Calculated properties

With MACE-MPA-0 (machine-learned potential), we obtain for neutral O in an interstitial position in orthorhombic In₅AlSb₆ [Pmm2, no. 25] (24-atom cell, from the pure elements) a defect formation energy of -2.1 eV. Calculations on a neutral Cu interstitial in LiLu4AlSe8 [F-43m] (28-atom cell) with PBEsol+D3(BJ) yield a computed widest gap in the density of states around E_F of 0.513 eV and a computed E_gap (HOMO-LUMO) of 0.000 eV. Calculations on HfSnSe2S2 [Cm] with PBE+D3(BJ) yield a mean bond length at the S site for 3-fold coordination of 2.570 Å and a mean bond length at the Se site for 3-fold coordination of 2.687 Å. Calculations on a neutral vacancy on the Zn sublattice (site 2 of 5) in orthorhombic Zn₅SSe₃Te [Imm2, no. 44] (30-atom cell, from the pure elements) with PBE+D3(BJ) (remark: doubtful: it includes the strain energy of another functional's geometry) yield a defect formation energy of 2.2 eV. With PBEsol, we obtain for orthorhombic Fe₂Co [Fmmm, no. 69] an E_form of 0.0 eV/atom. Calculations on I substituting for Se in Ta3NbS7Se [P3m1] (1 in 4) with r2SCAN+D3(BJ) (remark: doubtful: the cells may differ in a second way, such as a distortion that only some of them made, so their differences needn't come from the stated change) yield a substitution energy E_sub of -0.1 eV. Calculations on the (001) surface of ZrSi2 [Cmcm] (7.4 Å film) with PBE yield a workfunction of 4.3 eV. Experimentally, ZrSi2 (Cmcm) has a work function of 3.95 eV. Calculations on YScAlInN4 [Pmm2] with HSE06 yield a computed band gap of 2.5 eV. With PBE, we obtain for a slab cut parallel to the (001) plane of RuCoSi₂ (about 9 Å thick, with Ni for the outermost Ru) an average DOS within approximately ±0.2 eV of the Fermi level of 0.693 states/eV per atom. Calculations on the neutral Pb self-interstitial in cubic KPb₂ [Fd3̄m, no. 227] (24-atom cell, K-rich) with PBEsol+D3(BJ) (remark: doubtful) yield a defect formation energy of 1.9 eV. Calculations on alpha-cristobalite GeO2 [P41212] with r2SCAN yield a K_0 of 21 GPa. In the lab, GeO2 (amorphous) shows a bulk modulus of 23.9 GPa. Calculations on trigonal ordered Si₀.₅Sn₀.₂₅Ge₀.₂₅ [P31m, no. 157] with PET-OMat-S (machine-learned potential) yield an E_form of 0.1 eV/atom. With PBE0@PBE, we obtain for the (100) orthorhombic indium monoiodide surface [Cmcm, no. 63] (4.7 Å film) a computed minimum vertical band gap of 3.368 eV. Calculations on a neutral vacancy on the Ti sublattice in orthorhombic TiCo₂NiSi₅ [Imm2, no. 44] (36-atom cell, from the pure elements) with r2SCAN+rVV10 (remark: doubtful: it includes the strain energy of another functional's geometry) yield a defect formation energy of 3.0 eV. Calculations on monoclinic CrPd₃Co₂O₆ [C2/m, no. 12] with PBEsol yield an average DOS within approximately ±0.4 eV of the Fermi level of 0.373 states/eV per atom, a spin polarization P close to the Fermi level of 17.51 % and a max. atomic spin moment m_s of 2.160 μB. With r2SCAN, we obtain for orthorhombic Zr₄Sc₂GaTe₂ [Amm2, no. 38] a crystal density of 6.613 g/cm³, a mean nearest-neighbour distance of 2.850 Å, a cell parameter a of 3.899 Å, a b lattice parameter of 13.16 Å, a c of 7.634 Å and a mean bond length at the Sc site for 11-fold coordination of 3.120 Å.